With r²SCAN, we obtain for an O atom (bonded to 1 Ga and 3 Zn; 2.33 Å from the defect) at an O vacancy (charge 0; the missing O was bonded to 2 Ga and 3 Zn; nearest metals Zn at 1.7 Å, Ga at 1.7 Å, Ga at 2.3 Å, Zn at 2.4 Å and Zn at 2.5 Å) in underdense amorphous InGaZnO4 of density 5.53 g/cm³ (remark: such values missed their lab check; a learned potential made the glass) a C_Q (e²qQ/h) of ¹⁷O of -1.99 MHz and an EFG asymmetry parameter η of 0.51.
With r²SCAN, we obtain for an O atom (bonded to 1 In and 2 Ga at 1.85 to 2.17 Å) in amorphous multicomponent oxide with In, Ga and Zn cations in a mole ratio of 5:1:6 (non-defective cell, melt-quench realization 2) (remark: such values missed their lab check; a learned potential made the glass) a C_Q (e²qQ/h) of ¹⁷O of 3.55 MHz and an EFG asymmetry parameter η of 0.54.
Calculations on an O atom (bonded to 3 Ga; 3.04 Å from the defect) at interstitial H (charge -1; as a hydroxyl; nearest metals Ga at 2.5 Å, In at 2.8 Å, Zn at 2.8 Å, Zn at 3.2 Å and Ga at 3.3 Å) in amorphous multicomponent oxide with In, Ga and Zn cations in a mole ratio of 3:1:2 with r²SCAN (remark: such values missed their lab check; a learned potential made the glass; it may ionize in a larger cell; metals trap two of the electrons, and in HSE06 such forms are almost never as stable as charge +1) yield a C_Q (e²qQ/h) of ¹⁷O of 6.06 MHz and an EFG asymmetry parameter η of 0.20.
Calculations on an O atom (of a hydroxyl; neighbours In at 2.10 Å (which has 5 O), In at 2.13 Å (5 O); H at 1.014 Å; 1.01 Å from the defect) at interstitial H (charge -1; as a hydroxyl; nearest metals In at 2.4 Å, In at 2.4 Å, In at 2.5 Å, In at 2.9 Å and Ga at 3.0 Å) in amorphous multicomponent oxide with In, Ga and Zn cations in a mole ratio of 4:1:1 with r²SCAN (remark: such values missed their lab check; a learned potential made the glass; metals trap two of the electrons, and in HSE06 such forms are almost never as stable as charge +1; includes a lasting rearrangement of the glass; the sign means little, as η is near 1) yield a C_Q (e²qQ/h) of ¹⁷O of 3.97 MHz and an EFG asymmetry parameter η of 0.77.
Calculations on an O atom (bonded to 2 In, 1 Ga and 1 Zn; 2.99 Å from the defect) at interstitial H (charge -1; as H on metal; nearest metals Zn at 1.5 Å, In at 2.0 Å, In at 3.3 Å, Zn at 3.6 Å and In at 3.7 Å) in amorphous multicomponent oxide with In, Ga and Zn cations in a mole ratio of 1:1:2 with r²SCAN (remark: such values missed their lab check; a learned potential made the glass; usually not the lowest form at this charge; includes a lasting rearrangement of the glass; the sign means little, as η is near 1) yield a C_Q (e²qQ/h) of ¹⁷O of 1.41 MHz and an EFG asymmetry parameter η of 0.94.
Calculations on an O atom (bonded to 2 In and 1 Ga; 3.28 Å from the defect) at an O vacancy (charge +2; the missing O was bonded to 2 In and 2 Zn; nearest metals Zn at 2.4 Å, In at 2.4 Å, In at 2.4 Å, Zn at 2.9 Å and Zn at 3.4 Å) in amorphous multicomponent oxide with In, Ga and Zn cations in a mole ratio of 1:1:4 with HSE06 on r2SCAN geometries (remark: such values missed their lab check; a learned potential made the glass) yield a C_Q (e²qQ/h) of ¹⁷O of 4.85 MHz.
With HSE06 on r2SCAN geometries, we obtain for an O atom (bonded to 1 In and 2 Ga; 3.08 Å from the defect) at an O vacancy (charge 0; the missing O was bonded to 1 In, 1 Ga and 2 Zn; nearest metals In at 1.5 Å, Ga at 1.8 Å, Zn at 1.8 Å, Zn at 2.8 Å and Ga at 3.7 Å) in amorphous multicomponent oxide with In, Ga and Zn cations in a mole ratio of 2:1:1 (remark: such values missed their lab check; a learned potential made the glass) a C_Q (e²qQ/h) of ¹⁷O of 5.83 MHz.
With LAK on r2SCAN geometries, we obtain for an O atom (bonded to 2 In and 2 Zn; 2.72 Å from the defect) at an O vacancy holding one H (charge +1; as H on metal; the missing O was bonded to 2 In and 2 Zn; nearest metals Zn at 1.9 Å, In at 2.1 Å, In at 2.3 Å, Zn at 2.9 Å and Zn at 3.5 Å) in amorphous In-Zn-O with In:Zn = 1:2 (remark: such values missed their lab check; a learned potential made the glass) a C_Q (e²qQ/h) of ¹⁷O of -1.81 MHz.
Calculations on an O atom (bonded to 1 In and 2 Ga at 1.87 to 2.06 Å) in amorphous In-Ga oxide (In:Ga = 1:2) (defect-free, quenched sample 1) with LAK on r2SCAN geometries (remark: such values missed their lab check; a learned potential made the glass) yield a C_Q (e²qQ/h) of ¹⁷O of 4.24 MHz.
With LAK on r2SCAN geometries, we obtain for an O atom (bonded to 3 In and 1 Ga; 3.59 Å from the defect) at an O vacancy (charge 0; the missing O was bonded to 2 In and 1 Ga; nearest metals In at 1.7 Å, In at 1.8 Å, Ga at 2.4 Å, In at 3.0 Å and Ga at 3.4 Å) in amorphous In-Ga-Zn oxide (In:Ga:Zn = 3:2:1) (remark: such values missed their lab check; a learned potential made the glass) a C_Q (e²qQ/h) of ¹⁷O of -2.00 MHz.
With r²SCAN, we obtain for an O atom (bonded to 3 Ga; 3.63 Å from the defect) at interstitial H (charge -1; as H on metal; nearest metals Ga at 1.6 Å, Ga at 1.7 Å, Ga at 2.9 Å, Ga at 3.1 Å and Ga at 3.2 Å) in amorphous multicomponent oxide with In, Ga and Zn cations in a mole ratio of 1:4:1 (remark: such values missed their lab check; a learned potential made the glass; usually not the lowest form at this charge) a C_Q (e²qQ/h) of ¹⁷O of 5.20 MHz and an EFG asymmetry parameter η of 0.77.
Calculations on an O atom (bonded to 3 Ga; 2.93 Å from the defect) at an O vacancy (charge +2; the missing O was bonded to 3 Ga; nearest metals Ga at 2.0 Å, Ga at 2.1 Å, Ga at 2.7 Å, Ga at 3.0 Å and Ga at 3.0 Å) in amorphous Ga2O3 with HSE06 on r2SCAN geometries (remark: such values missed their lab check; a learned potential made the glass) yield a C_Q (e²qQ/h) of ¹⁷O of 5.76 MHz.
Calculations on an O atom (bonded to 2 In and 3 Zn; 3.04 Å from the defect) at an O vacancy holding two H (charge 0; as two H on metals; the missing O was bonded to 2 In and 1 Zn; nearest metals Zn at 1.9 Å, In at 2.0 Å, In at 2.1 Å, In at 3.1 Å and In at 3.4 Å) in amorphous In-Zn-O with In:Zn = 1:1 with LAK on r2SCAN geometries (remark: such values missed their lab check; a learned potential made the glass; includes a lasting rearrangement of the glass) yield a C_Q (e²qQ/h) of ¹⁷O of 1.27 MHz.
Calculations on an O atom (bonded to 2 In and 1 Ga; 3.86 Å from the defect) at an O vacancy holding two H (charge 0; as two H on metals; the missing O was bonded to 1 In and 2 Ga; nearest metals Ga at 1.8 Å, In at 2.2 Å, Ga at 2.5 Å, Ga at 2.9 Å and Ga at 3.5 Å) in amorphous In-Ga-O with In:Ga = 3:1 with HSE06 on r2SCAN geometries (remark: such values missed their lab check; a learned potential made the glass) yield a C_Q (e²qQ/h) of ¹⁷O of 5.09 MHz.
Calculations on an O atom (bonded to 1 Ga and 3 Zn; 2.58 Å from the defect) at an O vacancy holding two H (charge +2; as one H on metal and a hydroxyl; the missing O was bonded to 1 Ga and 3 Zn; nearest metals Ga at 1.8 Å, Zn at 2.1 Å, Zn at 2.3 Å, Zn at 2.8 Å and Zn at 3.3 Å) in amorphous multicomponent oxide with In, Ga and Zn cations in a mole ratio of 1:3:6 with r²SCAN (remark: such values missed their lab check; a learned potential made the glass; the structure isn't a minimum in HSE06) yield a C_Q (e²qQ/h) of ¹⁷O of 3.85 MHz and an EFG asymmetry parameter η of 0.42.
With HSE06 on r2SCAN geometries, we obtain for an O atom (bonded to 2 Ga and 1 Zn; 3.99 Å from the defect) at interstitial H (charge +1; as a hydroxyl; nearest metals Ga at 2.5 Å, Zn at 2.6 Å, Ga at 2.8 Å, Ga at 3.4 Å and Zn at 3.5 Å) in amorphous Ga-Zn oxide (Ga:Zn = 5:1) (remark: such values missed their lab check; a learned potential made the glass; includes a lasting rearrangement of the glass) a C_Q (e²qQ/h) of ¹⁷O of 5.68 MHz.
With r²SCAN, we obtain for an O atom (bonded to 1 In and 2 Ga at 1.87 to 2.17 Å) in amorphous In-Ga-O with In:Ga = 2:1 (non-defective cell, melt-quench realization 2) (remark: such values missed their lab check; a learned potential made the glass; the sign means little, as η is near 1) a C_Q (e²qQ/h) of ¹⁷O of -4.50 MHz and an EFG asymmetry parameter η of 0.96.
Calculations on an O atom (bonded to 3 In and 1 Zn; 3.08 Å from the defect) at an O vacancy holding two H (charge 0; as two H on metals; the missing O was bonded to 1 In and 3 Zn; nearest metals Zn at 1.9 Å, Zn at 2.1 Å, In at 2.1 Å, Zn at 2.8 Å and Zn at 3.3 Å) in amorphous multicomponent oxide with In, Ga and Zn cations in a mole ratio of 3:1:1 with HSE06 on r2SCAN geometries (remark: such values missed their lab check; a learned potential made the glass) yield a C_Q (e²qQ/h) of ¹⁷O of -2.26 MHz.
With LAK on r2SCAN geometries, we obtain for an O atom (of a hydroxyl; neighbours Zn at 1.99 Å (which has 4 O), Zn at 2.09 Å (4 O), Zn at 2.10 Å (4 O); H at 0.968 Å; 0.97 Å from the defect) at interstitial H (charge +1; as a hydroxyl; nearest metals Zn at 2.4 Å, Zn at 2.6 Å, Zn at 2.6 Å, Zn at 3.0 Å and Ga at 3.0 Å) in amorphous Ga-Zn-O with Ga:Zn = 1:5 (remark: such values missed their lab check; a learned potential made the glass) a C_Q (e²qQ/h) of ¹⁷O of -6.97 MHz and an EFG asymmetry parameter η of 0.12.
With r²SCAN, we obtain for an O atom (bonded to 2 In, 1 Ga and 1 Zn at 1.92 to 2.22 Å) in amorphous multicomponent oxide with In, Ga and Zn cations in a mole ratio of 1:2:1 (non-defective cell, melt-quench realization 3) (remark: such values missed their lab check; a learned potential made the glass) a C_Q (e²qQ/h) of ¹⁷O of 1.39 MHz and an EFG asymmetry parameter η of 0.65.
Calculations on an O atom (bonded to 2 Ga and 1 Zn; 2.78 Å from the defect) at an O vacancy holding one H (charge +1; as H on metal; the missing O was bonded to 1 In and 2 Ga; nearest metals Ga at 1.8 Å, In at 2.1 Å, Ga at 2.8 Å, Ga at 3.2 Å and Ga at 3.2 Å) in amorphous multicomponent oxide with In, Ga and Zn cations in a mole ratio of 1:3:2 with LAK on r2SCAN geometries (remark: such values missed their lab check; a learned potential made the glass) yield a C_Q (e²qQ/h) of ¹⁷O of 4.98 MHz.
Calculations on an O atom (bonded to 1 In and 2 Ga; 2.56 Å from the defect) at interstitial H (charge -1; as H on metal; nearest metals Ga at 1.6 Å, In at 1.8 Å, Ga at 3.3 Å, In at 3.3 Å and In at 3.5 Å) in amorphous In-Ga-O with In:Ga = 1:1 with LAK on r2SCAN geometries (remark: such values missed their lab check; a learned potential made the glass; usually not the lowest form at this charge; includes a lasting rearrangement of the glass) yield a C_Q (e²qQ/h) of ¹⁷O of 3.48 MHz.
With LAK on r2SCAN geometries, we obtain for an O atom (bonded to 1 In, 1 Ga and 1 Zn; to 1 In, 1 Ga and 2 Zn without the defect; 2.83 Å from the defect) at an O vacancy holding one H (charge +1; as H on metal; the missing O was bonded to 1 In, 1 Ga and 1 Zn; nearest metals Ga at 1.6 Å, Zn at 2.0 Å, In at 2.4 Å, Zn at 3.5 Å and Zn at 3.7 Å) in amorphous multicomponent oxide with In, Ga and Zn cations in a mole ratio of 2:1:2 (remark: such values missed their lab check; a learned potential made the glass) a C_Q (e²qQ/h) of ¹⁷O of 3.98 MHz.
Calculations on an O atom (bonded to 1 In, 1 Ga and 1 Zn at 1.89 to 2.05 Å) in amorphous multicomponent oxide with In, Ga and Zn cations in a mole ratio of 2:2:1 (non-defective cell, melt-quench realization 5) with r²SCAN (remark: such values missed their lab check; a learned potential made the glass) yield a C_Q (e²qQ/h) of ¹⁷O of 4.67 MHz and an EFG asymmetry parameter η of 0.40.
Calculations on an O atom (bonded to 4 Zn; 3.33 Å from the defect) at an O vacancy holding one H (charge -1; as H on metal; the missing O was bonded to 4 Zn; nearest metals Zn at 1.6 Å, Zn at 1.8 Å, Zn at 1.9 Å, Zn at 2.1 Å and Zn at 2.9 Å) in amorphous Ga-Zn-O with Ga:Zn = 1:2 with LAK on r2SCAN geometries (remark: such values missed their lab check; a learned potential made the glass; it may ionize in a larger cell; metals trap two of the electrons, and in HSE06 such forms are almost never as stable as charge +1) yield a C_Q (e²qQ/h) of ¹⁷O of 1.73 MHz.